| Formula | Case | Method | Remark | Result |
|---|---|---|---|---|
| amorphous Si2N2O | reaction Si-O + H2 → Si-H + H-O of one molecule with one Si-O bond, at one 1.6 Å bond picked as typical, with the attacked Si bonded to 3 O and 1 N, and the leaving O to 2 Si at an angle of 145° to the bond, before the molecule comes | r2SCAN+rVV10 | a learned potential made the glass | net Bader charge of the silicon atom under attack 3.23 e; Bader charge q(O) of the leaving atom -1.65 e |
| clean ruthenium (0001) surface | bis(ethylcyclopentadienyl)ruthenium adsorbed on a full inhibitor layer of N,N-dimethylaniline (bound by PhNMe2 → C8H10N* + ½ H2; 1.9 per nm²), less one molecule per cell,, 1.57 nm² supercell | transition-state theory on rev-vdW-DF2//r2SCAN+rVV10 | not checked against measurements; with estimated vibrations | Arrhenius activation energy of molecular desorption at 250 °C 0.76 eV; base-10 logarithm of the rate constant for desorption of the intact molecule in s⁻¹ at 150 °C 9.1; base-10 logarithm of the rate constant for desorption of the intact molecule in s⁻¹ at 250 °C 10.9; base-10 logarithm of the rate constant for desorption of the intact molecule in s⁻¹ at 350 °C 12.1 |
| amorphous indium gallium zinc oxide with an atomic ratio of In:Ga:Zn = 4:1:1 | O atom (neighbours Ga at 1.90 Å (which has 6 O), Zn at 1.96 Å (5 O), In at 2.02 Å (5 O); 3.18 Å from the defect) at an O vacancy (charge +2; the missing O was bonded to 3 In and 1 Zn; nearest metals In at 2.4 Å, In at 2.6 Å, Zn at 2.6 Å, In at 2.7 Å and In at 3.3 Å) | r2SCAN with a full core hole | such values missed their lab check; a learned potential made the glass | ΔE<sub>onset</sub> (O K-edge XAS, relative to the same atom without the defect) -0.70 eV; centre-of-gravity shift of the O K-edge absorption spectrum with respect to the same atom in the defect-free cell 0.75 eV |
| amorphous Ga2O3 | O atom (neighbours Ga at 1.82 Å (which has 4 O), Ga at 1.90 Å (4 O), Ga at 1.92 Å (5 O); 2.94 Å from the defect) at an O vacancy (charge +1; the missing O was bonded to 3 Ga; nearest metals Ga at 1.7 Å, Ga at 1.7 Å, Ga at 1.8 Å, Ga at 3.7 Å and Ga at 3.7 Å) | DFT-r2SCAN | not checked against measurements; a learned potential made the glass; this form is never the stable one in HSE06 | oxygen-17 isotropic hyperfine coupling (HFC) -72.0 MHz; smallest-magnitude ¹⁷O A-tensor principal component -57.0 MHz; intermediate-magnitude principal component of the oxygen-17 hyperfine interaction -58.0 MHz; principal ¹⁷O hyperfine coupling constant of largest magnitude -100 MHz |
| HCl-adsorbed anatase TiO<sub>2</sub>(101) (1.7 HCl/nm², initially bare) | 1.16 nm² surface cell | r2SCAN+rVV10 | - | mean net atomic charge (Bader) before modification, surface Ti that gains 1 added Cl neighbors 2.29 e; Q<sub>Bader</sub> (mean, after modification) of surface Ti bonded to 1 added Cl 2.34 e; mean interatomic distance, prior to modification, along the Ti–O back bonds that stay intact, for surface Ti binding 1 added Cl 1.912 Å; mean Ti–O back-bond length after modification, intact back bonds of surface Ti bonded to 1 added Cl 1.970 Å |
| initially clean Cu(110) after adsorption of 8.4 I atoms per nm² | reaction 1/2 I2(g) → I(surface), 0.72 nm² surface cell | rev-vdW-DF2//r2SCAN+rVV10 | r2SCAN+rVV10 missed its lab check; a rebuilt layer, which a real surface needn't reach | mean energy of reaction for building up this coverage from zero -1.45 eV; interval-averaged reaction energy (coverage from 5.6/nm² to the current coverage) -0.52 eV |
| CsCl-type InPd | orientation-averaged, single crystal, diffuse surface scattering (p = 0) | r2SCAN + spin-orbit coupling + a Boltzmann size-effect model | not checked against measurements; its bulk resistivity comes from a calculation that missed its lab check | resistivity at 295 K for a film thickness of 5 nm 19.3 μΩ-cm; resistivity at 295 K for a film thickness of 10 nm 15.0 μΩ-cm; resistivity at 295 K for a film thickness of 20 nm 12.6 μΩ-cm; resistivity at 295 K for a film thickness of 50 nm 11.3 μΩ-cm |
| InGaZnO<sub>4</sub> with an amorphous structure | O atom (bonded to 1 In, 1 Ga and 2 Zn; 3.83 Å from the defect) at interstitial H (charge -1; as H on metal; nearest metals Ga at 1.8 Å, In at 2.0 Å, Zn at 2.3 Å, Ga at 2.9 Å and In at 3.2 Å) | HSE06 on r2SCAN geometries | such values missed their lab check; a learned potential made the glass; usually not the lowest form at this charge; includes a lasting rearrangement of the glass | ¹⁷O quadrupole coupling C_Q (eQV_zz/h) 1.31 MHz |